At the r²SCAN level, a Pb<sub>Pt</sub> center in damiaoite (PtIn<sub>2</sub>) (1 in every 8 substituted) shows a DOS within ~0.4 eV of E<sub>F</sub> of 0.353 states/eV per atom.

According to PBEsol, a Se<sub>Cl</sub> center in UNCl [No. 129] (with 12.5% selenium) has a DOS within ~0.4 eV of E<sub>F</sub> of 1.651 states/eV per atom, a spin polarization P close to the Fermi level of 92.80 %, a net spin magnetic moment per cell of 14.96 Bohr magnetons and a largest local spin magnetic moment μ<sub>spin</sub> of 1.498 Bohr magnetons.

According to LDA, RbTi5Se8 [C2/m] has a DOS within ~0.4 eV of E<sub>F</sub> of 0.713 states/eV per atom.

According to PBEsol, a V<sub>Au</sub><sup>0</sup> center in InAuCuBi [No. 156] (simulation box of 36 atoms) has a DOS within ~0.4 eV of E<sub>F</sub> of 0.382 states/eV per atom.

According to BEEF-vdW, Cl substituting for S in Y4PSe2S [P2/m] (1 in 4) has a DOS within ~0.4 eV of E<sub>F</sub> of 0.404 states/eV per atom.

According to PBEsol, a Ge<sub>Ga</sub> center in CrIrGa<sub>2</sub> [No. 225] (1 in every 16 substituted) has a DOS within ~0.4 eV of E<sub>F</sub> of 0.724 states/eV per atom, a spin polarization P close to the Fermi level of -33.09 %, a net spin magnetic moment per cell of 22.74 Bohr magnetons and a largest local spin magnetic moment μ<sub>spin</sub> of 2.775 Bohr magnetons.

According to PBEsol, LaCu<sub>4</sub>Al [No. 65] has a DOS within ~0.4 eV of E<sub>F</sub> of 0.538 states/eV per atom.

According to PBEsol, a V<sub>Al</sub><sup>0</sup> center (next to 3 Al, 4 Pt and 3 Ru) in Ru<sub>3</sub>Pt<sub>4</sub>NiAl<sub>4</sub> [No. 8] (simulation box of 36 atoms) has a DOS within ~0.4 eV of E<sub>F</sub> of 0.789 states/eV per atom.

At the r²SCAN level, a neutral Cu-on-Sb antisite (next to 1 Cu, 1 Fe and 2 Sb) in Fe3CuSb12 [R-3] (32-atom cell) (remark: doubtful) shows a DOS within ~0.4 eV of E<sub>F</sub> of 0.382 states/eV per atom, a spin polarization P close to the Fermi level of -11.43 %, a net spin magnetic moment per cell of 3.486 Bohr magnetons and a largest local spin magnetic moment μ<sub>spin</sub> of 2.571 Bohr magnetons.

At the MS-PBEl level, the (111) surface of MnSb2 [Pa-3] (11.2 Å film) shows a DOS within ~0.4 eV of E<sub>F</sub> of 0.524 states/eV per atom, a spin polarization P close to the Fermi level of -16.07 % and a largest local spin magnetic moment μ<sub>spin</sub> of 3.571 Bohr magnetons.

At the HSE06 level, an Ag<sub>Tl</sub> center in Li<sub>2</sub>Tl [No. 63] (1 in every 12 substituted) shows a DOS within ~0.4 eV of E<sub>F</sub> of 0.258 states/eV per atom.

At the OFR2 level, Fe<sub>4</sub>Co<sub>8</sub>InGa<sub>3</sub> [No. 221] shows a DOS within ~0.4 eV of E<sub>F</sub> of 0.422 states/eV per atom, a spin polarization P close to the Fermi level of 7.37 % and a largest local spin magnetic moment μ<sub>spin</sub> of 2.823 Bohr magnetons.